Computed values

Q: What does binary-encounter-Bethe (BEB) theory on Hartree-Fock orbitals with an ωB97M-V threshold give for gaseous WF2(OH) (name: difluoro(hydroxo)tungsten) (remark: not checked against measurements; Hartree-Fock's electronic state may differ from DFT's; a ground state's spin is unsure)?
A: The electron-impact total ionization cross section (TICS) at 70 eV is 7.94 Å², the electron-impact total ionization cross section (TICS) at 100 eV is 8.22 Å², the electron-impact total ionization cross section (TICS) at 200 eV is 7.23 Å², the electron-impact total ionization cross section (TICS) at 500 eV is 4.63 Å² and the electron-impact total ionization cross section (TICS) at 1000 eV is 2.91 Å².

Q: What does RPBE give for Ag_3/TaC(100) (clean surface) (unreacted with the surface) (remark: the same calculation in r2SCAN+rVV10 missed its lab check)?
A: The energy of the heaped or upright form less the flat-lying form is 0.07 eV.